Simulation summary

Task: estimate the DFT-PBEsol result for Ag2GaBSSe3 in P1 (+2% biaxial strain in the (001) plane) (remark: doubtful).
Answer: static ε_r 12.1